CuNb₂O₆ (copper niobate) [C2/m] | hybrid DFT (HSE06) (remark: not the ground state) | formation energy: -2.26 eV/atom
Cu₃Nb [Fm3̄m] | WC | formation energy: 0.07 eV/atom
Sn₄AgAuPd₄ [Pm] | BEEF-vdW | formation energy: -0.34 eV/atom
Sr₃Sb₂O₈ [R3̄m] | hybrid DFT (HSE06) | formation energy: -2.17 eV/atom
KRbLa2O4 [P-6m2] | MACE-MPA-0 (machine-learned potential) | formation energy: -2.77 eV/atom
GaFeHf₄ [P4/mcc] | DFT (LDA) (remark: doubtful: it includes the strain energy of another functional's geometry) | formation energy: -0.33 eV/atom
Ru₂MoNb₃ [P4/mmm] | DFT (PBEsol) | formation energy: -0.21 eV/atom
MnNa₂S₂ [Ibam] | optB88-vdW (remark: not the ground state; doubtful: it includes the strain energy of another functional's geometry) | formation energy: -1.02 eV/atom
Sc₄AsTeSe₃ [P1], chemically ordered, P1 | r2SCAN+SOC (remark: doubtful: it includes the strain energy of another functional's geometry) | formation energy: -1.70 eV/atom
TaHfGe [P4/nmm] | hybrid DFT (HSE06) (remark: doubtful: it includes the strain energy of another functional's geometry) | formation energy: -0.66 eV/atom
CuRh₈ [I4/mmm] | r2SCAN+rVV10 | formation energy: 0.06 eV/atom
SnAuZr [Pnma] | TM | formation energy: -0.56 eV/atom
AuAlO2 [Pna21] | TM (remark: doubtful: it includes the strain energy of another functional's geometry) | formation energy: -1.69 eV/atom
SnCuPd [P4/nmm] | DFT (r2SCAN) | formation energy: -0.22 eV/atom
CuSr₂LiO₄ [P4/mmm] | DFT (PBEsol) | formation energy: -2.03 eV/atom
NiMo₂Nb [R3̄m] | DFT (PBEsol) | formation energy: 0.28 eV/atom